Calculated properties

crystal & symmetry & case & functional & remark & quadrupolar coupling constant of ⁹¹Zr [MHz] & nuclear quadrupole coupling asymmetry η \\
\hline
monoclinic zirconium(IV) oxide & P2$_1$/c & oxygen–zirconium divacancy (VO–VZr), charge -3, spin 1/2, on the O site with 3 Zr at a mean 2.09 Å, about C1 symmetry, nucleus: Zr with 7 O at 2.06 to 2.28 Å, 3.39 Å from the atom with the most spin & HSE06 hybrid DFT & not checked against measurements & -26.0 & 0.24 \\